Relaxed structures from a DFT study of Al(CH3)3 adsorbed on Rh(111) precovered with 2.5 Me-amd per nm²

They can include metastable forms and reference structures, such as a clean host or a free molecule. Learned potentials proposed many of the starting structures, and made any amorphous part.

A slab (AlC19H45N8Rh100), relaxed in rev-vdW-DF2 with the first 50 atoms held:
173
Lattice="13.4753 0 0 -6.7377 11.67 0 0 0 30" pbc="T T F"
Rh 0 1.556 6
Rh 2.695 1.556 6
Rh 5.39 1.556 6
Rh 8.085 1.556 6
Rh 10.78 1.556 6
Rh -1.347 3.89 6
Rh 1.348 3.89 6
Rh 4.043 3.89 6
Rh 6.738 3.89 6
Rh 9.433 3.89 6
Rh -2.695 6.224 6
Rh 0 6.224 6
Rh 2.695 6.224 6
Rh 5.39 6.224 6
Rh 8.085 6.224 6
Rh -4.043 8.558 6
Rh -1.347 8.558 6
Rh 1.348 8.558 6
Rh 4.043 8.558 6
Rh 6.738 8.558 6
Rh -5.39 10.892 6
Rh -2.695 10.892 6
Rh 0 10.892 6
Rh 2.695 10.892 6
Rh 5.39 10.892 6
Rh 1.348 0.778 8.2
Rh 4.043 0.778 8.2
Rh 6.738 0.778 8.2
Rh 9.433 0.778 8.2
Rh 12.128 0.778 8.2
Rh 0 3.112 8.2
Rh 2.695 3.112 8.2
Rh 5.39 3.112 8.2
Rh 8.085 3.112 8.2
Rh 10.78 3.112 8.2
Rh -1.347 5.446 8.2
Rh 1.348 5.446 8.2
Rh 4.043 5.446 8.2
Rh 6.738 5.446 8.2
Rh 9.433 5.446 8.2
Rh -2.695 7.78 8.2
Rh 0 7.78 8.2
Rh 2.695 7.78 8.2
Rh 5.39 7.78 8.2
Rh 8.085 7.78 8.2
Rh -4.043 10.114 8.2
Rh -1.347 10.114 8.2
Rh 1.348 10.114 8.2
Rh 4.043 10.114 8.2
Rh 6.738 10.114 8.2
Rh 1.349 2.337 10.343
Rh 8.088 4.667 10.345
Rh -0.001 9.335 10.345
Rh 5.391 9.336 10.346
Rh 2.697 0.004 10.372
Rh -1.351 2.344 10.379
Rh 6.748 2.322 10.372
Rh 9.42 2.325 10.373
Rh 4.047 2.35 10.376
Rh -2.678 4.655 10.374
Rh 0.004 4.668 10.373
Rh 2.709 4.66 10.371
Rh 5.392 4.666 10.374
Rh -4.037 7.008 10.355
Rh -1.331 6.993 10.376
Rh 1.343 6.99 10.379
Rh 4.055 6.996 10.376
Rh 6.724 6.995 10.379
Rh -2.695 9.35 10.377
Rh 2.693 9.347 10.376
Rh -5.392 9.353 10.382
Rh -6.724 11.666 10.376
Rh -1.362 11.666 10.376
Rh 1.346 11.667 10.376
Rh 4.032 11.664 10.379
Rh 0.009 1.562 12.509
Rh 2.694 1.577 12.505
Rh 5.39 1.555 12.504
Rh 10.804 1.563 12.505
Rh 1.359 3.879 12.506
Rh 6.759 3.885 12.498
Rh 9.426 3.901 12.513
Rh -2.726 6.233 12.521
Rh 2.683 6.239 12.509
Rh 8.096 6.217 12.516
Rh -4.05 8.523 12.52
Rh -1.352 8.548 12.512
Rh 1.337 8.559 12.507
Rh 4.042 8.562 12.509
Rh 6.736 8.557 12.515
Rh -0.018 10.875 12.504
Rh 5.397 10.891 12.51
Rh 8.095 1.549 12.641
Rh -1.345 3.896 12.646
Rh 4.046 3.9 12.648
Rh -0.01 6.22 12.65
Rh -2.698 10.884 12.639
Rh 5.385 6.222 12.651
Rh -5.378 10.892 12.652
Rh 2.697 10.899 12.654
N 8.168 1.409 14.682
N -1.271 4.046 14.682
N 4.12 4.049 14.692
N -0.044 6.029 14.686
N 5.326 6.047 14.688
N -2.846 10.875 14.681
N -5.177 10.964 14.689
N 2.597 11.059 14.699
H 2.793 2.435 14.794
H 10.838 2.468 14.793
H 6.82 3.002 14.793
H 0.782 7.944 14.836
H 6.183 7.951 14.819
H 3.381 9.124 14.821
H -0.783 10.526 14.76
H 6.214 10.871 14.808
C 8.815 0.441 15.341
C -0.574 4.985 15.331
C 4.795 5.005 15.339
C -4.006 10.981 15.336
C 7.553 2.492 15.442
C -1.609 10.776 15.448
C 3.475 2.99 15.462
C 11.533 3.009 15.458
C 0.665 7.042 15.46
C 6.021 7.07 15.463
C 3.194 9.984 15.487
C 7.074 11.05 15.476
H 1.682 6.709 15.747
H 8.29 3.255 15.761
H 7.018 6.73 15.802
H 5.397 0.063 15.938
H 0.196 0.384 15.922
H -1.232 2.261 15.862
H 4.203 2.261 15.866
H 4.166 10.272 15.93
H -1.657 9.977 16.21
H 7.009 2.123 16.33
H 2.866 3.392 16.293
H 10.942 3.432 16.289
H 5.432 7.401 16.337
H 2.522 9.638 16.294
H 7.039 10.292 16.281
H 0.109 7.336 16.369
C 8.972 0.549 16.844
C -0.372 4.862 16.828
C 5.008 4.915 16.837
C -4.014 11.124 16.844
H 6.066 5.103 17.077
H 0.623 5.223 17.116
H 9.876 0.032 17.184
H 1.984 0.204 17.156
H 9.044 1.597 17.157
H -0.462 3.823 17.157
H 4.745 3.93 17.235
H -3.039 11.434 17.231
H -4.287 10.173 17.332
H 8.112 0.103 17.373
H -1.116 5.459 17.383
H 4.413 5.673 17.374
H 10.593 2.347 19.007
H 10.64 4.087 19.246
H 0.432 2.682 19.288
C 10.548 3.128 19.786
H 9.542 3.099 20.23
C 0.388 2.832 20.377
H 0.901 3.788 20.587
H 0.999 2.049 20.853
Al -1.455 2.877 21.065
C 11.675 2.635 22.982
H 11.385 1.588 23.179
H 10.842 3.256 23.348
H -0.919 2.842 23.608

A slab (AlC19H45N8Rh100), relaxed in rev-vdW-DF2 with the first 50 atoms held:
173
Lattice="13.4753 0 0 -6.7377 11.67 0 0 0 30" pbc="T T F"
Rh 0 1.556 6
Rh 2.695 1.556 6
Rh 5.39 1.556 6
Rh 8.085 1.556 6
Rh 10.78 1.556 6
Rh -1.347 3.89 6
Rh 1.348 3.89 6
Rh 4.043 3.89 6
Rh 6.738 3.89 6
Rh 9.433 3.89 6
Rh -2.695 6.224 6
Rh 0 6.224 6
Rh 2.695 6.224 6
Rh 5.39 6.224 6
Rh 8.085 6.224 6
Rh -4.043 8.558 6
Rh -1.347 8.558 6
Rh 1.348 8.558 6
Rh 4.043 8.558 6
Rh 6.738 8.558 6
Rh -5.39 10.892 6
Rh -2.695 10.892 6
Rh 0 10.892 6
Rh 2.695 10.892 6
Rh 5.39 10.892 6
Rh 1.348 0.778 8.2
Rh 4.043 0.778 8.2
Rh 6.738 0.778 8.2
Rh 9.433 0.778 8.2
Rh 12.128 0.778 8.2
Rh 0 3.112 8.2
Rh 2.695 3.112 8.2
Rh 5.39 3.112 8.2
Rh 8.085 3.112 8.2
Rh 10.78 3.112 8.2
Rh -1.347 5.446 8.2
Rh 1.348 5.446 8.2
Rh 4.043 5.446 8.2
Rh 6.738 5.446 8.2
Rh 9.433 5.446 8.2
Rh -2.695 7.78 8.2
Rh 0 7.78 8.2
Rh 2.695 7.78 8.2
Rh 5.39 7.78 8.2
Rh 8.085 7.78 8.2
Rh -4.043 10.114 8.2
Rh -1.347 10.114 8.2
Rh 1.348 10.114 8.2
Rh 4.043 10.114 8.2
Rh 6.738 10.114 8.2
Rh 1.349 2.336 10.343
Rh 8.085 4.667 10.344
Rh -0.001 9.337 10.345
Rh 5.391 9.336 10.346
Rh 2.698 0.004 10.373
Rh -1.352 2.343 10.379
Rh 4.045 2.349 10.375
Rh 6.747 2.323 10.373
Rh 9.421 2.326 10.375
Rh -2.678 4.656 10.374
Rh 0.003 4.668 10.372
Rh 2.707 4.661 10.369
Rh 5.392 4.666 10.376
Rh -4.036 7.008 10.354
Rh -1.331 6.993 10.376
Rh 1.345 6.991 10.376
Rh 4.054 6.996 10.375
Rh 6.725 6.995 10.379
Rh -2.696 9.35 10.377
Rh 2.693 9.348 10.375
Rh -5.391 9.352 10.381
Rh -6.724 11.665 10.376
Rh -1.36 11.666 10.376
Rh 1.347 11.668 10.378
Rh 4.032 11.666 10.38
Rh 0.012 1.561 12.509
Rh 2.694 1.578 12.507
Rh 5.39 1.557 12.504
Rh 10.806 1.566 12.509
Rh 1.359 3.88 12.502
Rh 6.76 3.886 12.501
Rh 9.427 3.902 12.512
Rh -2.724 6.233 12.521
Rh 2.682 6.239 12.506
Rh 8.094 6.217 12.517
Rh -4.052 8.522 12.518
Rh -1.354 8.55 12.512
Rh 1.336 8.562 12.506
Rh 4.04 8.563 12.509
Rh 6.735 8.556 12.515
Rh -0.018 10.877 12.507
Rh 5.397 10.891 12.51
Rh 8.097 1.551 12.645
Rh -1.344 3.897 12.647
Rh 4.044 3.899 12.646
Rh -0.008 6.224 12.643
Rh -2.699 10.884 12.641
Rh 5.385 6.222 12.653
Rh -5.379 10.891 12.655
Rh 2.696 10.901 12.656
N 8.161 1.408 14.687
N -1.249 4.055 14.682
N 4.091 4.062 14.688
N -0.013 6.032 14.677
N 5.303 6.056 14.691
N -5.177 10.931 14.693
N -2.845 10.872 14.682
N 2.586 11.054 14.701
H 2.719 2.488 14.808
H 10.811 2.526 14.826
H 6.846 3.029 14.798
H 0.777 7.96 14.826
H 6.104 7.982 14.818
H 3.387 9.125 14.811
H -0.788 10.492 14.779
H 6.222 10.741 14.81
C 8.793 0.429 15.346
C -0.525 4.979 15.323
C 4.77 5.015 15.339
C -4.005 10.966 15.339
C 0.71 7.044 15.438
C 7.556 2.493 15.451
C 3.445 3.006 15.458
C 11.571 3.011 15.461
C 5.975 7.096 15.463
C 3.175 9.972 15.485
C -1.607 10.805 15.451
C 7.07 10.968 15.477
H 1.748 6.73 15.665
H -1.197 2.222 15.782
H 4.169 2.245 15.81
H 8.304 3.233 15.796
H 6.987 6.785 15.789
H 5.416 0.121 15.869
H 0.142 0.299 15.911
H 4.133 10.264 15.957
H 6.989 2.123 16.325
H 2.887 3.401 16.327
H 11.058 3.42 16.35
H 5.386 7.409 16.345
H 2.487 9.607 16.27
H -1.664 10.065 16.27
H 7.07 10.218 16.29
H 0.193 7.309 16.377
C -0.268 4.824 16.808
C 4.948 4.908 16.84
C -3.996 11.111 16.847
C 8.905 0.516 16.855
H -0.279 3.768 17.101
H 0.711 5.238 17.076
H 1.883 0.027 17.193
H 9.034 1.557 17.176
H 4.925 3.863 17.168
H 5.906 5.34 17.151
H -3.084 11.609 17.194
H 3.017 11.607 17.229
H 7.994 0.129 17.344
H -4.044 10.124 17.339
H -1.03 5.35 17.409
H 4.149 5.446 17.381
H -1.278 9.876 18.97
H -2.751 9.443 19.837
C -1.661 9.553 19.955
H -1.234 8.557 20.146
H 3.785 1.013 20.747
Al -1.176 10.88 21.324
C 4.384 0.754 21.634
H 4.936 1.653 21.949
H 1.268 11.388 21.887
H 0.931 9.703 22.307
C 0.507 10.718 22.325
H 3.665 0.532 22.442
H 0.401 11.025 23.377
